Compound  Space group  System  Theory  Remark  Result
MgHfAs2  -  (11-20) film, about 8 Å thick (on the ordered crystal's own axes), with P for the outermost As  DFT (PBEsol)  -  mean nearest-neighbour distance 2.537 Å; thickness d from the bottommost to the topmost atom 5.946 Å; distance from a substituent to the closest unsubstituted atom of the slab 2.510 Å
Mg2Cd2HgS5  No. 8  (010) slab, 8.2 Å film  DFT (PBEsol)  -  CBM depth below vacuum 4.18 eV
PtNi5Al6  No. 65  (010) slab, 18.5 Å film  MGGAC  -  near-Fermi-level density of states (DOS, window half-width ≈ 0.2 eV) 0.427 states/eV per atom
Ga6Se5S  No. 8  -  HISS  -  calculated bandgap energy 2.27 eV
ScAg2ZnF7  No. 44  In-for-Zn substitution, 1 in 4  DFT (LDA)  doubtful: it includes the strain energy of another functional's geometry  ΔE_sub -0.10 eV
Zr2MnCu  No. 123  (110) slab, 6.8 Å film  hybrid DFT (HSE06)  -  near-Fermi-level density of states (DOS, window half-width ≈ 0.2 eV) 0.650 states/eV per atom
Y4GeBiSe2  No. 10  Pb-for-Bi substitution, 1 in 4  PET-MAD-S 1.6 (machine-learned potential)  -  ΔE_sub 0.84 eV
YUO4  I41/amd  -  TM  -  maximum local spin moment 1.079 Bohr magnetons
Ba2MgB2S6  No. 12  neutral B vacancy, 33-atom cell  HLE17  -  M_tot per cell 1.002 Bohr magnetons; maximum local spin moment 0.228 Bohr magnetons
InGa3BP5  No. 160  -  DFT (r2SCAN)  -  directional harmonic mean hole mass ⟨1/m_h*⟩⁻¹ 0.278 m_0
MgAg2I4  I-42m  -  PET-MAD-S 1.6 (machine-learned potential)  -  bulk modulus 13 GPa
Au2Cu13  No. 2  (100) slab, 10.7 Å film  DFT (r2SCAN)  -  surface energy per unit area 1.73 J/m²
MoGaO4  No. 109  -  optB88-vdW  doubtful: it includes the strain energy of another functional's geometry  ΔE_f -2.02 eV per atom
AgGeSiP3  No. 8  Fe-for-Ge substitution, 25% Fe  DFT (r2SCAN)  doubtful  M_tot per cell 4.056 Bohr magnetons; maximum local spin moment 3.228 Bohr magnetons
NbFeIrAl  No. 216  (110) slab, 4.3 Å film  r2SCAN+rVV10  doubtful: it includes the strain energy of another functional's geometry  surface energy per unit area 2.40 J/m²
Ga4N2PAs  No. 6  neutral Ga-on-As antisite, 32-atom cell  hybrid DFT (HSE06)  -  near-Fermi-level density of states (DOS, window half-width ≈ 0.4 eV) 0.068 states/eV per atom